Simulation summary

Calculations on Cd3S2Se [Imm2] with HSE06 yield a calculated smallest direct gap of 1.854 eV.